Simulation summary

According to r2SCAN, AgPtIrO6 (P-31c, No. 163) has an average volume per atom of 12.1 Å3/atom.

According to r2SCAN+rVV10, KTlSn2Cl6 (C2/c, No. 15) has an average volume per atom of 29.1 Å3/atom.